Calculated properties

* bare W(110), reaction [C3H2N2]H* + Hf(NMe2)4 → [C3H2N2]Hf(NMe2)3* + HNMe2 (Hf(NMe2)4 = tetrakis(dimethylamido)hafnium) at a full inhibitor layer of imidazole (bound by imidazole → C3H3N2* + ½ H2; 6.1 per nm²), 1.48 nm² cell, gas at 10 Pa: transition-state theory on optB88-vdW//r2SCAN+rVV10 (remark: not checked against measurements; with estimated vibrations) Arrhenius activation energy of the reaction from the adsorbed state (250 °C) 1.25 eV, log10 of the rate constant of the reaction from the adsorbed state in s⁻¹ (250 °C) -3.5, log10 of the reverse rate constant in s⁻¹ (250 °C) 12.6, log10 of the reaction probability per collision (250 °C) -15.4
* amorphous SiO2 with 4.1 OH per nm², reaction O-H* + Y(MeCp)3 → O-Y(MeCp)2* + MeCpH (Y(MeCp)3 = tris(methylcyclopentadienyl)yttrium) at a full inhibitor layer of (dimethylamino)trimethylsilane (bound by SiMe3(NMe2) + H* → SiC3H9* + C2H7N; 2.8 per nm²), less one molecule per cell,, 1.45 nm² cell, gas at 10 Pa: transition-state theory on optB88-vdW//r2SCAN+rVV10 (remark: not checked against measurements; one patch of a glass that a learned potential made; the slab has a lower form; with estimated vibrations) Arrhenius activation energy of the reaction from the adsorbed state (250 °C) 0.74 eV, log10 of the rate constant of the reaction from the adsorbed state in s⁻¹ (250 °C) 4.0, log10 of the reverse rate constant in s⁻¹ (250 °C) 5.5, log10 of the reaction probability per collision (250 °C) -3.1
* clean ruthenium (0001) surface, reaction Ir(acac)3 → C15H20IrO6* + H* (by C-H scission; Ir(acac)3 = tris(acetylacetonato)iridium), A = 1.57 nm², P = 10 Pa: transition-state theory on optB88-vdW//r2SCAN+rVV10 (remark: r2SCAN+rVV10 missed its lab check on sticking probabilities; crowded by its periodic images; the adsorbed molecule has a nearly broken bond) Arrhenius activation energy of the reaction from the adsorbed state (250 °C) 1.00 eV, log10 of the rate constant of the reaction from the adsorbed state in s⁻¹ (250 °C) 3.6
* amorphous HfO2 film surface with an areal OH density of 6.7/nm², reaction O-H* + Hf(NMe2)4 → O-Hf(NMe2)3* + HNMe2 (Hf(NMe2)4 = tetrakis(dimethylamido)hafnium) at a full inhibitor layer of butyl(dimethylamino)dimethylsilane (bound by SiMe2(nBu)(NMe2) + H* → SiC6H15* + C2H7N; 2.5 per nm²), less one molecule per cell,, A = 1.19 nm², P = 10 Pa: transition-state theory on rev-vdW-DF2//r2SCAN+rVV10 (remark: not checked against measurements; one patch of a glass that a learned potential made; with estimated vibrations) Arrhenius activation energy of the reaction from the adsorbed state (250 °C) 0.04 eV, log10 of the rate constant of the reaction from the adsorbed state in s⁻¹ (250 °C) 12.7, log10 of the reverse rate constant in s⁻¹ (250 °C) 7.9, log10 of the reaction probability per collision (250 °C) -7.6